Simulation summary

| Formula | Symmetry | Functional | Enthalpy of formation [eV atom⁻¹] |
|---|---|---|---|
| K2WMo2ReO12 | P4/mmm, No. 123 | r²SCAN | -2.14 |
| SrThAs2 | R-3m, No. 166 | r2SCAN+rVV10 | -1.61 |